Calculated properties

dangling bond on a Si atom bonded to three O atoms, near the interface of nitrided SiO2 on Si0.75Ge0.25(110) strained to Si, 6.1 Å into the amorphous SiO2 from interface 1, total charge 0, reaction: Si• + HF → Si-F + H; HISS (remark: one path at one site in one model; the released atom ends up bonded, not free; the reactants have a lower arrangement; not checked against measurements); energy change from the isolated neutral dangling bond and gaseous HF to the initial state: -0.16 eV